ordered Sc0.125Al0.875N (Cm, No. 8), manganese atom occupying an aluminum lattice site (Mn_Al), ordered alloy, Wyckoff position 2a, coordinated by 4 N at an average distance of 1.91 Å by DD-RSH-CAM => distance between Mn and its nearest neighbor N in the 0 charge state 1.98 Å, displacement of Mn from the lattice site in charge state 0 0.05 Å, distance between Mn and its nearest neighbor N in the -1 charge state 2.07 Å, displacement of Mn from the lattice site in charge state -1 0.03 Å